Calculated properties

Crystal, Symmetry, Method, Remark, Result
Rb₂CoTe₃O₁₂, "P4₃32, no. 212", r²SCAN+U, the magnetic order is undecided, net moment 0.06 μB/atom
Sr₅Bi₂SnO₁₂, "P2₁/c, no. 14", r²SCAN, -, shear modulus 57 GPa; Young's modulus 148 GPa